Computed values

## monoclinic PtZrSi₃ (#10)
GGA-PBEsol results
lowest optical phonon at the zone centre (negative if imaginary): 51.17 cm⁻¹

## tetragonal BiNi₆Cr (#123)
PBEsol+SOC results
computed band gap: 0.00 eV